Computed values

hexagonal Ca5 Pb3 in P6₃/mcm, no. 193 by r2SCAN+rVV10 -> net magnetic moment 0.0 μB/atom
orthorhombic O6 Se2 Th1 in Pnnm, no. 58 by r2SCAN -> formation energy -1.9 eV/atom
tetragonal Al1 B1 Cu2 S4 in I4̄2m, no. 121 by HSE06 -> calculated least direct gap 2.65 eV, density 3.73 g/cm³, energy above competing phases 54 meV/atom
LiCaN in Pnma, start: HSE06 by derived from G0W0 from HSE06 -> widening of HSE06's gap by G0W0 0.51 eV
orthorhombic Cr1 Ni1 P4 in P2₁2₁2, no. 18 by r2SCAN -> formation energy -0.4 eV/atom
rhombohedral Cr1 F6 Ni1 in R3̄, no. 148 by PBE -> largest atomic moment 1.72 μB, magnetisation 0.00 T, size of the spin polarisation at Fermi level 100 %
LiAsSe in P21/m by r2SCAN -> formation energy -0.7 eV/atom
tetragonal K1 La1 Na1 Nb1 O5 in P4/nmm, no. 129 by r2SCAN+rVV10 -> formation energy -3.0 eV/atom
trigonal Br1 Mn1 Y1 in P3̄m1, no. 164, double counting: following, kelvin: 600 by PBEsol+DMFT at 600 K, paramagnetic -> paramagnet's gap by DMFT 0.0 eV, mass enhancement by DMFT 1.4, electronic heat capacity coefficient γ by DMFT, per formula unit 4.8 mJ/(mol K²), paramagnet's largest lasting local moment along one axis by DMFT 0.4 μB, largest instantaneous local moment along one axis by DMFT 2.16 μB
rhombohedral As1 B1 V2 in R3̄m, no. 166 by PBE -> density 6.17 g/cm³, energy above competing phases 328 meV/atom, cohesive energy 5.35 eV/atom, states at Fermi level 0.86 per eV per atom
orthorhombic Cu5 Li1 Si2 in Pmm2, no. 25 by r2SCAN -> net magnetic moment 0.0 μB/atom
LaCuSi in P63/mmc by PBEsol -> net magnetic moment 0.0 μB/atom
rhombohedral Ca4 Co1 O5 in R3̄m, no. 166 by r2SCAN -> calculated least direct gap 1.42 eV
tetragonal Bi1 F1 Ni2 Sc1 Y4 in I4/mcm, no. 140 by r2SCAN -> density 6.18 g/cm³, cohesive energy 4.74 eV/atom, states at Fermi level 0.608 per eV per atom
YCu3Te3 in R-3 by HSE06 -> calculated band gap 1.3 eV; vs lab value: YCu3Te3 (trigonal, P-3): band gap = 0.72 eV (thermal gap from conductivity)
tetragonal Mn2 Na1 Sb1 Te1 in P4/nmm, no. 129 by r2SCAN+rVV10 -> volume 26 Å³/atom
tetragonal B2 Be1 Se4 in I4̄2m, no. 121 by r2SCAN -> net magnetic moment 0.0 μB/atom
tetragonal Ca3 Sn2 in P4/mbm, no. 127 by r2SCAN -> density 3.77 g/cm³, energy above competing phases 59 meV/atom, cohesive energy 3.25 eV/atom, states at Fermi level 0.44 per eV per atom
orthorhombic Gd4 Ni4 Si7 in Cmcm, no. 63 by r2SCAN -> volume 17 Å³/atom
tetragonal As4 Ba1 Cu2 in I4/mmm, no. 139 by r2SCAN+rVV10 -> density 6.01 g/cm³, energy above competing phases 77 meV/atom, cohesive energy 3.64 eV/atom, states at Fermi level 0.26 per eV per atom
monoclinic Na1 Ni2 O6 Te1 in C2, no. 5 by r2SCAN -> net magnetic moment 0.0 μB/atom
VOF2·H2O in Pc, bands: r2scan by r2SCAN -> width of the frontier d band 0.79 eV, strongest hopping in the frontier d bands 0.105 eV, dimensions in which the strong hoppings join the ions 2, spread of the frontier d orbitals' levels 0.00 eV
orthorhombic Cl2 O1 Ta1 in Pmmn, no. 59 by r2SCAN+rVV10 -> calculated band gap 1.1 eV
PtAuF6 in C2/m by r2SCAN (remark: the magnetic order is undecided) -> net magnetic moment 0.0 μB/atom